First-principles data

A (1 0 0)-oriented surface of LaCuNiGe2 [P4/nmm, tetragonal] (8.4 Å slab) was studied in GGA-PBEsol, where its γ_surf equals 1.43 J/m2.

Within HSE, a (0 1 0)-oriented surface of Cs2AgCuO4 [Amm2, orthorhombic] (13.0 Å slab) is found to have a computed minimum direct band gap of 2.912 eV.

Within r2SCAN+rVV10, a neutral B interstitial (B_i) in CaLaCo4P4 [P4/mmm, tetragonal] (relative to the pure elements, supercell of 40 atoms) (remark: doubtful: it includes the strain energy of another functional's geometry) is found to have an energy of formation of 0.90 eV.

A Cd substitutional on Si (Cd_Si) in silicon dioxide [I-42d, tetragonal] (site fraction 1/16) was studied in r²SCAN, where its net spin magnetization integrated over the cell equals 2 μ_B and its largest local magnetic moment (spin contribution) equals 0.318 μ_B.

A Mg substitutional on Si (Mg_Si) in L12 trinickel silicide (site fraction 1/8) was studied in GGA-PBEsol, where its unit cell dimension a equals 3.476 Å, its avg. dopant–NN distance (12 neighbors) equals 2.518 Å and its relative variation of the volume per atom equals 1.319 %.

Within GGA-PBEsol, a Si substitutional on Ga (Si_Ga) (site 2 of 3) in InGa3Sb4 [Pm, monoclinic] (site fraction 1/12) (remark: doubtful) is found to have a ΔE_sub of 1.07 eV.

A (1 0 0)-oriented surface of Hf3C2O [C2/m, monoclinic] (4.9 Å slab) was studied in MACE-MPA-0 (machine-learned potential), where its γ_surf equals 2.32 J/m2.

Within GGA-PBEsol, a Cd substitutional on Ga (Cd_Ga) (site 2 of 5) in Ba2CuGa7 [Cmm2, orthorhombic] (site fraction 1/21) is found to have a ΔE_sub of 0.45 eV.

Within r²SCAN, the (100) surface of CeFe2P2 [I4/mmm] (5.7 Å film) is found to have a workfunction of 4.02 eV.

Within GGA-PBEsol, Ta2VO6 [P-31m, trigonal] is found to have a magnetic moment of 0.33 μB per atom.

Within HSE, Pb2SO5 [C2/m, monoclinic] (remark: doubtful: it includes the strain energy of another functional's geometry) is found to have a formation enthalpy of -1.47 eV/atom. When it is measured, the formation enthalpy is -280 kcal/mol (298 K).

Within rVV10, H3OBr [R3m, rhombohedral] is found to have a computed max. energy gap near EF of 3.924 eV and a computed electronic gap between occupied and empty levels of 3.924 eV.